## InSb2Te4, V_{In}^{×} in a sheet, 28-atom cell, from the pure elements
r²SCAN results
remark: doubtful
defect formation energy: 0.09 eV

## CuAu2Sc3 (110) [P4/mmm, tetragonal], 7.0 Å film
HSE12s results
work function: 3.63 eV

## SnNiY [P-62m, hexagonal]
PBEsol results
lowest optical phonon at the zone centre (negative if imaginary): 99.41 cm⁻¹

## ordered Si0.5Sn0.5 [Fmmm, orthorhombic], Li_{i}^{×}, 48-atom cell
optB86b-vdW results
density of states within about 0.4 eV of the Fermi level: 0.198 states/eV per atom

## orthorhombic lanthanum tantalate, Hf_{La}, 1 in 4
LDA results
calculated widest gap near the Fermi level: 3.396 eV
calculated gap between filled and empty levels: 0.000 eV

## Mg2EuSb2 [P-3m1, trigonal]
PBEsol results
density of states within about 0.4 eV of the Fermi level: 1.425 states/eV per atom
spin polarisation near the Fermi level: 96.99 %
largest spin moment on one atom: 6.879 μB

## SnS2 (tin disulfide) [R-3m, rhombohedral]
HSE06+D3 results
mean electron mass: 0.54 m_e

## AgLaBaS3 (010) [P21/m, monoclinic], 8.5 Å film
HISS+SOC results
calculated band gap: 3.11 eV